| Compound | Symmetry | System | Theory | Remark | Electron effective mass m* [m₀] |
|---|---|---|---|---|---|
| SrSc2TiO6 | R3 | - | PBE | doubtful | 4.72 |
| Hf4CoIr3Sb4 | P-43m | - | PBEsol | - | 1.79 |
| tantalum pentoxide | Cmmm | uniaxial strain ∥ [100]: -0.8% | PBEsol | doubtful | 0.40 |
| PbSrTi2O6 (lead strontium titanium oxide) | Pmm2 | - | PBE | doubtful | 0.95 |